| crystal | symmetry | system | theory | remark | surface energy σ [J m⁻²] | expt. |
|---|---|---|---|---|---|---|
| W2MoSi6 | C222 | (001) surface, 13.2 Å film | PET-OMat-S+D3(BJ) (machine-learned potential) | - | 2.4 | - |
| zincblende GaAs | No. 216 | (110) slab, 10.0 Å film | Tersoff (force field) | - | 0.9 | surface energy 0.86 J/m² (zinc-blende, (110) face) |
| alpha-ZrSi | Pnma | (001) surface, 10.6 Å film | BLYP | doubtful: it includes the strain energy of another functional's geometry | 1.8 | - |
| β-Ga2O3 | - | (001) slab, 5.6 Å film | MACE-MPA-0 (machine-learned potential) | - | 0.6 | - |
| rhombohedral ordered Mg0.5Hg0.5S0.75Se0.25 | No. 160 | (11-20) slab, 10.5 Å film | r2SCAN meta-GGA | - | 0.4 | - |
| ThCr2Si2-type BaPd2As2 | I4/mmm | (100) surface, 8.9 Å film | PET-OMat-S (machine-learned potential) | - | 0.5 | - |
| monoclinic Y2Sc2InN5 | No. 12 | (100) slab, 19.1 Å film | r2SCAN meta-GGA | doubtful: it includes the strain energy of another functional's geometry | 3.3 | - |
| NaCl-type LaTe | - | (001) slab, 19.5 Å film | DFT-LDA | doubtful: it includes the strain energy of another functional's geometry | 0.6 | - |
| monoclinic Ti3CN2 | No. 12 | (100) slab, 13.5 Å film | DFT-LDA | doubtful: it includes the strain energy of another functional's geometry | 3.8 | - |
| rhombohedral TiNiSi4 | No. 166 | (11-20) slab, 7.3 Å film | RPBE | doubtful: it includes the strain energy of another functional's geometry | 1.3 | - |
| tetragonal PdZnAl4 | No. 97 | (100) slab, 6.2 Å film | r2SCAN meta-GGA | doubtful: it includes the strain energy of another functional's geometry | 1.1 | - |
| monoclinic IrCoGeSi | No. 4 | (100) slab, 9.4 Å film | DFT (PBE) | - | 1.2 | - |
| chalcopyrite CdSiAs2 | No. 122 | (110) slab, 8.5 Å film | PET-OMAD-S (machine-learned potential) | - | 0.6 | - |
| hexagonal VN | No. 194 | (11-20) slab, 4.1 Å film | PET-MAD-S 1.6 (machine-learned potential) | - | 3.2 | - |
| trigonal BaSrZnAs2 | No. 156 | (11-20) slab, 8.7 Å film | PET-OMat-S (machine-learned potential) | - | 0.3 | - |
| monoclinic MnFe6 | No. 12 | (100) slab, 4.4 Å film | MEAM (force field) | - | 2.4 | - |
| orthorhombic AlBN2 | No. 26 | (010) slab, 20.1 Å film | PW91 | doubtful: it includes the strain energy of another functional's geometry | 2.7 | - |
| orthorhombic HfTa2Si6 | No. 21 | (001) slab, 6.6 Å film | DFT-LDA | doubtful: it includes the strain energy of another functional's geometry | 2.7 | - |
| orthorhombic NbWMoSi6 | No. 42 | (100) slab, 4.6 Å film | DFT (PBEsol) | - | 2.3 | - |
| orthorhombic CaI2 | No. 58 | (001) slab, 11.4 Å film | PET-MAD-S 1.6 (machine-learned potential) | - | 0.3 | - |
| NaYF4 | R-3m | (11-20) surface, 3.8 Å film | DFT (PBE) | doubtful: it includes the strain energy of another functional's geometry | 0.3 | - |
| hexagonal delafossite ScCuO2 | - | (11-20) slab, 8.0 Å film | optB86b-vdW | doubtful: it includes the strain energy of another functional's geometry | 1.3 | - |
| tetragonal LaRu2P2 | No. 139 | (101) slab, 3.8 Å film | PET-OMAD-S (machine-learned potential) | - | 1.7 | - |
| trigonal Li5In4 | No. 164 | (0001) slab, 8.8 Å film | r2SCAN meta-GGA | doubtful: it includes the strain energy of another functional's geometry | 0.6 | - |
| YNi2Si2 | I4/mmm | (100) surface, 7.9 Å film | PET-MAD-S 1.6 (machine-learned potential) | - | 1.9 | - |
| zincblende ZnSe | No. 216 | (110) slab, 12.0 Å film | revPBE+D3(BJ) | doubtful: it includes the strain energy of another functional's geometry | 0.7 | surface energy 0.6 J/m² ((110) face, fracture energy, fracture experiments) |
| orthorhombic ScZrGa2Ge2 | No. 38 | (010) slab, 7.7 Å film | DFT-LDA | doubtful: it includes the strain energy of another functional's geometry | 1.5 | - |
| 211 MAX phase Nb2AlC | - | (10-10) slab, 10.8 Å film | SevenNet-0 (machine-learned potential) | - | 2.7 | - |
| CdHgSTe | P3m1 | (11-20) surface, 4.3 Å film | SevenNet-l3i5 (machine-learned potential) | - | 0.1 | - |
| orthorhombic TaW | No. 65 | (100) slab, 4.8 Å film | r2SCAN meta-GGA | - | 3.6 | - |
| L10 TiGa | No. 123 | (101) slab, 9.1 Å film | DFT (PBEsol) | - | 1.8 | - |
| orthorhombic InGa2N3 | No. 44 | (010) slab, 10.0 Å film | MACE-MPA-0 (machine-learned potential) | - | 1.5 | - |